Simulation summary

According to AMSET without the carriers' screening of phonons (r²SCAN's bands fitted to HSE06's, with spin-orbit coupling), orthorhombic BaGe2O5 [Cmce, no. 64] has a Fröhlich scattering fraction for electrons in the impurity-free crystal at 900 K of 97 %, an AMSET n-type PF_best/PF_worst at 900 K and the optimal doping for the best axis of 2.0, an AMSET-calculated best-axis power factor (PF) at 900 K, maximized over electron concentration of 2.6 μW/(cm K²), an AMSET n-type conductivity at 900 K for n = 10¹⁹ cm⁻³ of 15 S/cm and an electron mobility at n = 10¹⁹ cm⁻³ and 900 K (AMSET) of 9 cm² V⁻¹ s⁻¹.

At the AMSET without the carriers' screening of phonons (r²SCAN's bands fitted to HSE06's, with spin-orbit coupling) level, orthorhombic BaAg2SnS4 [I222, no. 23] shows a Fröhlich scattering fraction for electrons in the impurity-free crystal at 900 K of 98 %, an AMSET n-type PF_best/PF_worst at 900 K and the optimal doping for the best axis of 2.0, an AMSET-calculated best-axis power factor (PF) at 900 K, maximized over electron concentration of 4.3 μW/(cm K²), an AMSET n-type conductivity at 900 K for n = 10¹⁹ cm⁻³ of 23 S/cm and an electron mobility at n = 10¹⁹ cm⁻³ and 900 K (AMSET) of 14 cm² V⁻¹ s⁻¹.

At the AMSET without the carriers' screening of phonons (r²SCAN's bands fitted to HSE06's, with spin-orbit coupling) level, PbSnO3 [R-3] shows a Fröhlich scattering fraction for electrons in the impurity-free crystal at 900 K of 89 %, an AMSET n-type PF_best/PF_worst at 900 K and the optimal doping for the best axis of 1.6, an AMSET-calculated best-axis power factor (PF) at 900 K, maximized over electron concentration of 9.8 μW/(cm K²), an AMSET n-type conductivity at 900 K for n = 10¹⁹ cm⁻³ of 3 S/cm and an electron mobility at n = 10¹⁹ cm⁻³ and 900 K (AMSET) of 2 cm² V⁻¹ s⁻¹.

At the AMSET without the carriers' screening of phonons (r²SCAN's bands fitted to HSE06's, with spin-orbit coupling) level, rhombohedral Bi6MoO12 [R-3, no. 148] shows a Fröhlich scattering fraction for electrons in the impurity-free crystal at 900 K of 99 %, an AMSET n-type PF_best/PF_worst at 900 K and the optimal doping for the best axis of 2.5, an AMSET-calculated best-axis power factor (PF) at 900 K, maximized over electron concentration of 4.2 μW/(cm K²), an AMSET n-type conductivity at 900 K for n = 10¹⁹ cm⁻³ of 2 S/cm and an electron mobility at n = 10¹⁹ cm⁻³ and 900 K (AMSET) of 1 cm² V⁻¹ s⁻¹.

According to AMSET without the carriers' screening of phonons (r²SCAN's bands fitted to HSE06's, with spin-orbit coupling), spinel ZnIn2O4 [Fd-3m, no. 227] has a Fröhlich scattering fraction for electrons in the impurity-free crystal at 900 K of 99 %, an AMSET n-type PF_best/PF_worst at 900 K and the optimal doping for the best axis of 1.0, an AMSET-calculated best-axis power factor (PF) at 900 K, maximized over electron concentration of 3.1 μW/(cm K²), an AMSET n-type conductivity at 900 K for n = 10¹⁹ cm⁻³ of 36 S/cm and an electron mobility at n = 10¹⁹ cm⁻³ and 900 K (AMSET) of 23 cm² V⁻¹ s⁻¹.

At the AMSET without the carriers' screening of phonons (r²SCAN's bands fitted to HSE06's, with spin-orbit coupling) level, alpha-Zn2V2O7 [C2/c] shows a Fröhlich scattering fraction for electrons in the impurity-free crystal at 900 K of 99 %, an AMSET n-type PF_best/PF_worst at 900 K and the optimal doping for the best axis of 4.3, an AMSET-calculated best-axis power factor (PF) at 900 K, maximized over electron concentration of 2.5 μW/(cm K²), an AMSET n-type conductivity at 900 K for n = 10¹⁹ cm⁻³ of 1 S/cm and an electron mobility at n = 10¹⁹ cm⁻³ and 900 K (AMSET) of 1 cm² V⁻¹ s⁻¹.

According to AMSET without the carriers' screening of phonons (r²SCAN's bands fitted to HSE06's, with spin-orbit coupling), tetragonal Cd4Te2SeS [I-42m, no. 121] has a Fröhlich scattering fraction for electrons in the impurity-free crystal at 900 K of 95 %, an AMSET n-type PF_best/PF_worst at 900 K and the optimal doping for the best axis of 1.1, an AMSET-calculated best-axis power factor (PF) at 900 K, maximized over electron concentration of 4.9 μW/(cm K²), an AMSET n-type conductivity at 900 K for n = 10¹⁹ cm⁻³ of 126 S/cm and an electron mobility at n = 10¹⁹ cm⁻³ and 900 K (AMSET) of 79 cm² V⁻¹ s⁻¹.

According to AMSET without the carriers' screening of phonons (r²SCAN's bands fitted to HSE06's, with spin-orbit coupling), monoclinic InGa7N8 [Cm, no. 8] has a Fröhlich scattering fraction for electrons in the impurity-free crystal at 900 K of 96 %, an AMSET n-type PF_best/PF_worst at 900 K and the optimal doping for the best axis of 1.1, an AMSET-calculated best-axis power factor (PF) at 900 K, maximized over electron concentration of 5.4 μW/(cm K²), an AMSET n-type conductivity at 900 K for n = 10¹⁹ cm⁻³ of 93 S/cm and an electron mobility at n = 10¹⁹ cm⁻³ and 900 K (AMSET) of 58 cm² V⁻¹ s⁻¹.

At the AMSET without the carriers' screening of phonons (r²SCAN's bands fitted to HSE06's, with spin-orbit coupling) level, Mg3ZnS4 [P-43m] shows a Fröhlich scattering fraction for electrons in the impurity-free crystal at 900 K of 96 %, an AMSET n-type PF_best/PF_worst at 900 K and the optimal doping for the best axis of 1.0, an AMSET-calculated best-axis power factor (PF) at 900 K, maximized over electron concentration of 3.7 μW/(cm K²), an AMSET n-type conductivity at 900 K for n = 10¹⁹ cm⁻³ of 35 S/cm and an electron mobility at n = 10¹⁹ cm⁻³ and 900 K (AMSET) of 22 cm² V⁻¹ s⁻¹.

At the AMSET without the carriers' screening of phonons (r²SCAN's bands fitted to HSE06's, with spin-orbit coupling) level, Na2UTeO7 [Ama2] shows a Fröhlich scattering fraction for electrons in the impurity-free crystal at 900 K of 63 %, an AMSET n-type PF_best/PF_worst at 900 K and the optimal doping for the best axis of 2.4, an AMSET-calculated best-axis power factor (PF) at 900 K, maximized over electron concentration of 0.2 μW/(cm K²), an AMSET n-type conductivity at 900 K for n = 10¹⁹ cm⁻³ of 0.00 S/cm and an electron mobility at n = 10¹⁹ cm⁻³ and 900 K (AMSET) of 0.0 cm² V⁻¹ s⁻¹.

At the AMSET without the carriers' screening of phonons (r²SCAN's bands fitted to HSE06's, with spin-orbit coupling) level, orthorhombic Y2Te3 [Fddd, no. 70] shows a Fröhlich scattering fraction for electrons in the impurity-free crystal at 900 K of 96 %, an AMSET n-type PF_best/PF_worst at 900 K and the optimal doping for the best axis of 1.2, an AMSET-calculated best-axis power factor (PF) at 900 K, maximized over electron concentration of 17.9 μW/(cm K²), an AMSET n-type conductivity at 900 K for n = 10¹⁹ cm⁻³ of 27 S/cm and an electron mobility at n = 10¹⁹ cm⁻³ and 900 K (AMSET) of 17 cm² V⁻¹ s⁻¹.

According to AMSET without the carriers' screening of phonons (r²SCAN's bands fitted to HSE06's, with spin-orbit coupling), rhombohedral Ba3(AsO4)2 [R-3m, no. 166] has a Fröhlich scattering fraction for electrons in the impurity-free crystal at 900 K of 99 %, an AMSET n-type PF_best/PF_worst at 900 K and the optimal doping for the best axis of 1.0, an AMSET-calculated best-axis power factor (PF) at 900 K, maximized over electron concentration of 1.4 μW/(cm K²), an AMSET n-type conductivity at 900 K for n = 10¹⁹ cm⁻³ of 7 S/cm and an electron mobility at n = 10¹⁹ cm⁻³ and 900 K (AMSET) of 4 cm² V⁻¹ s⁻¹.

At the AMSET without the carriers' screening of phonons (r²SCAN's bands fitted to HSE06's, with spin-orbit coupling) level, cubic Zn2Ge3O8 [P4332, no. 212] shows a Fröhlich scattering fraction for electrons in the impurity-free crystal at 900 K of 98 %, an AMSET n-type PF_best/PF_worst at 900 K and the optimal doping for the best axis of 1.0, an AMSET-calculated best-axis power factor (PF) at 900 K, maximized over electron concentration of 2.9 μW/(cm K²), an AMSET n-type conductivity at 900 K for n = 10¹⁹ cm⁻³ of 24 S/cm and an electron mobility at n = 10¹⁹ cm⁻³ and 900 K (AMSET) of 15 cm² V⁻¹ s⁻¹.

According to AMSET without the carriers' screening of phonons (r²SCAN's bands fitted to HSE06's, with spin-orbit coupling), monoclinic Cs2SnSe3 [C2/m, no. 12] has a Fröhlich scattering fraction for electrons in the impurity-free crystal at 900 K of 98 %, an AMSET n-type PF_best/PF_worst at 900 K and the optimal doping for the best axis of 7.3, an AMSET-calculated best-axis power factor (PF) at 900 K, maximized over electron concentration of 2.5 μW/(cm K²), an AMSET n-type conductivity at 900 K for n = 10¹⁹ cm⁻³ of 1 S/cm and an electron mobility at n = 10¹⁹ cm⁻³ and 900 K (AMSET) of 1 cm² V⁻¹ s⁻¹.

At the AMSET without the carriers' screening of phonons (r²SCAN's bands fitted to HSE06's, with spin-orbit coupling) level, chalcopyrite CuAlS2 [I-42d] shows a Fröhlich scattering fraction for electrons in the impurity-free crystal at 900 K of 94 %, an AMSET n-type PF_best/PF_worst at 900 K and the optimal doping for the best axis of 1.1, an AMSET-calculated best-axis power factor (PF) at 900 K, maximized over electron concentration of 29.6 μW/(cm K²), an AMSET n-type conductivity at 900 K for n = 10¹⁹ cm⁻³ of 46 S/cm and an electron mobility at n = 10¹⁹ cm⁻³ and 900 K (AMSET) of 28 cm² V⁻¹ s⁻¹.

At the AMSET without the carriers' screening of phonons (r²SCAN's bands fitted to HSE06's, with spin-orbit coupling) level, cubic In2Ge2O7 [Fd-3m, no. 227] shows a Fröhlich scattering fraction for electrons in the impurity-free crystal at 900 K of 99 %, an AMSET n-type PF_best/PF_worst at 900 K and the optimal doping for the best axis of 1.0, an AMSET-calculated best-axis power factor (PF) at 900 K, maximized over electron concentration of 2.3 μW/(cm K²), an AMSET n-type conductivity at 900 K for n = 10¹⁹ cm⁻³ of 26 S/cm and an electron mobility at n = 10¹⁹ cm⁻³ and 900 K (AMSET) of 16 cm² V⁻¹ s⁻¹.

At the AMSET without the carriers' screening of phonons (r²SCAN's bands fitted to HSE06's, with spin-orbit coupling) level, trigonal Bi4CdSe7 [P-3m1, no. 164] shows a Fröhlich scattering fraction for electrons in the impurity-free crystal at 900 K of 93 %, an AMSET n-type PF_best/PF_worst at 900 K and the optimal doping for the best axis of 1000, an AMSET-calculated best-axis power factor (PF) at 900 K, maximized over electron concentration of 4.6 μW/(cm K²), an AMSET n-type conductivity at 900 K for n = 10¹⁹ cm⁻³ of 71 S/cm and an electron mobility at n = 10¹⁹ cm⁻³ and 900 K (AMSET) of 35 cm² V⁻¹ s⁻¹.

According to AMSET without the carriers' screening of phonons (r²SCAN's bands fitted to HSE06's, with spin-orbit coupling), trigonal Mg2ZnO3 [P-3m1, no. 164] has a Fröhlich scattering fraction for electrons in the impurity-free crystal at 900 K of 99 %, an AMSET n-type PF_best/PF_worst at 900 K and the optimal doping for the best axis of 1.1, an AMSET-calculated best-axis power factor (PF) at 900 K, maximized over electron concentration of 2.1 μW/(cm K²), an AMSET n-type conductivity at 900 K for n = 10¹⁹ cm⁻³ of 17 S/cm and an electron mobility at n = 10¹⁹ cm⁻³ and 900 K (AMSET) of 11 cm² V⁻¹ s⁻¹.

According to AMSET without the carriers' screening of phonons (r²SCAN's bands fitted to HSE06's, with spin-orbit coupling), Cu2Al2SeS3 [C2] has a Fröhlich scattering fraction for electrons in the impurity-free crystal at 900 K of 96 %, an AMSET n-type PF_best/PF_worst at 900 K and the optimal doping for the best axis of 1.1, an AMSET-calculated best-axis power factor (PF) at 900 K, maximized over electron concentration of 19.3 μW/(cm K²), an AMSET n-type conductivity at 900 K for n = 10¹⁹ cm⁻³ of 56 S/cm and an electron mobility at n = 10¹⁹ cm⁻³ and 900 K (AMSET) of 35 cm² V⁻¹ s⁻¹.

At the AMSET without the carriers' screening of phonons (r²SCAN's bands fitted to HSE06's, with spin-orbit coupling) level, triclinic Cu2Mg3(AsO4)4 [P1, no. 1] shows a Fröhlich scattering fraction for electrons in the impurity-free crystal at 900 K of 80 %, an AMSET n-type PF_best/PF_worst at 900 K and the optimal doping for the best axis of 29.4, an AMSET-calculated best-axis power factor (PF) at 900 K, maximized over electron concentration of 1.1 μW/(cm K²), an AMSET n-type conductivity at 900 K for n = 10¹⁹ cm⁻³ of 0.00 S/cm and an electron mobility at n = 10¹⁹ cm⁻³ and 900 K (AMSET) of 0.0 cm² V⁻¹ s⁻¹.

At the AMSET without the carriers' screening of phonons (r²SCAN's bands fitted to HSE06's, with spin-orbit coupling) level, h-YInO3 shows a Fröhlich scattering fraction for electrons in the impurity-free crystal at 900 K of 99 %, an AMSET n-type PF_best/PF_worst at 900 K and the optimal doping for the best axis of 1.1, an AMSET-calculated best-axis power factor (PF) at 900 K, maximized over electron concentration of 2.5 μW/(cm K²), an AMSET n-type conductivity at 900 K for n = 10¹⁹ cm⁻³ of 15 S/cm and an electron mobility at n = 10¹⁹ cm⁻³ and 900 K (AMSET) of 9 cm² V⁻¹ s⁻¹.

At the AMSET without the carriers' screening of phonons (r²SCAN's bands fitted to HSE06's, with spin-orbit coupling) level, orthorhombic SnGeO4 [Cmmm, no. 65] shows a Fröhlich scattering fraction for electrons in the impurity-free crystal at 900 K of 97 %, an AMSET n-type PF_best/PF_worst at 900 K and the optimal doping for the best axis of 1.4, an AMSET-calculated best-axis power factor (PF) at 900 K, maximized over electron concentration of 3.2 μW/(cm K²), an AMSET n-type conductivity at 900 K for n = 10¹⁹ cm⁻³ of 35 S/cm and an electron mobility at n = 10¹⁹ cm⁻³ and 900 K (AMSET) of 22 cm² V⁻¹ s⁻¹.

At the AMSET without the carriers' screening of phonons (r²SCAN's bands fitted to HSE06's, with spin-orbit coupling) level, monoclinic Li2SnS3 [C2/c, no. 15] shows a Fröhlich scattering fraction for electrons in the impurity-free crystal at 900 K of 98 %, an AMSET n-type PF_best/PF_worst at 900 K and the optimal doping for the best axis of 2.4, an AMSET-calculated best-axis power factor (PF) at 900 K, maximized over electron concentration of 5.1 μW/(cm K²), an AMSET n-type conductivity at 900 K for n = 10¹⁹ cm⁻³ of 3 S/cm and an electron mobility at n = 10¹⁹ cm⁻³ and 900 K (AMSET) of 2 cm² V⁻¹ s⁻¹.

According to AMSET without the carriers' screening of phonons (r²SCAN's bands fitted to HSE06's, with spin-orbit coupling), cristobalite-type BAsO4 [I-4, no. 82] has a Fröhlich scattering fraction for electrons in the impurity-free crystal at 900 K of 94 %, an AMSET n-type PF_best/PF_worst at 900 K and the optimal doping for the best axis of 1.1, an AMSET-calculated best-axis power factor (PF) at 900 K, maximized over electron concentration of 2.4 μW/(cm K²), an AMSET n-type conductivity at 900 K for n = 10¹⁹ cm⁻³ of 9 S/cm and an electron mobility at n = 10¹⁹ cm⁻³ and 900 K (AMSET) of 6 cm² V⁻¹ s⁻¹.

At the AMSET without the carriers' screening of phonons (r²SCAN's bands fitted to HSE06's, with spin-orbit coupling) level, xenotime-type LuAsO4 shows a Fröhlich scattering fraction for electrons in the impurity-free crystal at 900 K of 99 %, an AMSET n-type PF_best/PF_worst at 900 K and the optimal doping for the best axis of 1.3, an AMSET-calculated best-axis power factor (PF) at 900 K, maximized over electron concentration of 2.4 μW/(cm K²), an AMSET n-type conductivity at 900 K for n = 10¹⁹ cm⁻³ of 11 S/cm and an electron mobility at n = 10¹⁹ cm⁻³ and 900 K (AMSET) of 7 cm² V⁻¹ s⁻¹.

At the AMSET without the carriers' screening of phonons (r²SCAN's bands fitted to HSE06's, with spin-orbit coupling) level, tetragonal Ga2GeS [I-42d, no. 122] (temperature: 900, bands: hse06, carriers: electrons, doping: 19) shows a Fröhlich scattering fraction for electrons in the impurity-free crystal at 900 K of 87 %, an intrinsic electron–polar-phonon scattering rate at 900 K of 41.1 per ps and an AMSET-predicted Seebeck coefficient α at 900 K for 10¹⁹ cm⁻³ electron doping of -220 μV K⁻¹.

At the AMSET without the carriers' screening of phonons (r²SCAN's bands fitted to HSE06's, with spin-orbit coupling) level, orthorhombic LaGaOSe2 [Pca21, no. 29] shows a Fröhlich scattering fraction for electrons in the impurity-free crystal at 900 K of 92 %, an AMSET n-type PF_best/PF_worst at 900 K and the optimal doping for the best axis of 5.6, an AMSET-calculated best-axis power factor (PF) at 900 K, maximized over electron concentration of 2.8 μW/(cm K²), an AMSET n-type conductivity at 900 K for n = 10¹⁹ cm⁻³ of 2 S/cm and an electron mobility at n = 10¹⁹ cm⁻³ and 900 K (AMSET) of 1 cm² V⁻¹ s⁻¹.

At the AMSET without the carriers' screening of phonons (r²SCAN's bands fitted to HSE06's, with spin-orbit coupling) level, tetragonal BeGeAs2 [I-42d, no. 122] shows a Fröhlich scattering fraction for electrons in the impurity-free crystal at 900 K of 91 %, an AMSET n-type PF_best/PF_worst at 900 K and the optimal doping for the best axis of 1.1, an AMSET-calculated best-axis power factor (PF) at 900 K, maximized over electron concentration of 75.7 μW/(cm K²), an AMSET n-type conductivity at 900 K for n = 10¹⁹ cm⁻³ of 129 S/cm and an electron mobility at n = 10¹⁹ cm⁻³ and 900 K (AMSET) of 80 cm² V⁻¹ s⁻¹.

According to AMSET without the carriers' screening of phonons (r²SCAN's bands fitted to HSE06's, with spin-orbit coupling), tetragonal Li2PbSiS4 [I-42m, no. 121] has a Fröhlich scattering fraction for electrons in the impurity-free crystal at 900 K of 99 %, an AMSET n-type PF_best/PF_worst at 900 K and the optimal doping for the best axis of 1.3, an AMSET-calculated best-axis power factor (PF) at 900 K, maximized over electron concentration of 4.4 μW/(cm K²), an AMSET n-type conductivity at 900 K for n = 10¹⁹ cm⁻³ of 8 S/cm and an electron mobility at n = 10¹⁹ cm⁻³ and 900 K (AMSET) of 5 cm² V⁻¹ s⁻¹.

At the AMSET without the carriers' screening of phonons (r²SCAN's bands fitted to HSE06's, with spin-orbit coupling) level, tetragonal Al2CS [I-42d, no. 122] shows a Fröhlich scattering fraction for electrons in the impurity-free crystal at 900 K of 97 %, an AMSET n-type PF_best/PF_worst at 900 K and the optimal doping for the best axis of 1.1, an AMSET-calculated best-axis power factor (PF) at 900 K, maximized over electron concentration of 13.2 μW/(cm K²), an AMSET n-type conductivity at 900 K for n = 10¹⁹ cm⁻³ of 48 S/cm and an electron mobility at n = 10¹⁹ cm⁻³ and 900 K (AMSET) of 30 cm² V⁻¹ s⁻¹.

According to AMSET without the carriers' screening of phonons (r²SCAN's bands fitted to HSE06's, with spin-orbit coupling), TlGaO2 [Ima2] has a Fröhlich scattering fraction for electrons in the impurity-free crystal at 900 K of 95 %, an AMSET n-type PF_best/PF_worst at 900 K and the optimal doping for the best axis of 1.6, an AMSET-calculated best-axis power factor (PF) at 900 K, maximized over electron concentration of 9.9 μW/(cm K²), an AMSET n-type conductivity at 900 K for n = 10¹⁹ cm⁻³ of 6 S/cm and an electron mobility at n = 10¹⁹ cm⁻³ and 900 K (AMSET) of 4 cm² V⁻¹ s⁻¹.

According to AMSET without the carriers' screening of phonons (r²SCAN's bands fitted to HSE06's, with spin-orbit coupling), hexagonal Ga4Se3S [P63mc, no. 186] has a Fröhlich scattering fraction for electrons in the impurity-free crystal at 900 K of 86 %, an AMSET n-type PF_best/PF_worst at 900 K and the optimal doping for the best axis of 6.0, an AMSET-calculated best-axis power factor (PF) at 900 K, maximized over electron concentration of 41.2 μW/(cm K²), an AMSET n-type conductivity at 900 K for n = 10¹⁹ cm⁻³ of 32 S/cm and an electron mobility at n = 10¹⁹ cm⁻³ and 900 K (AMSET) of 20 cm² V⁻¹ s⁻¹.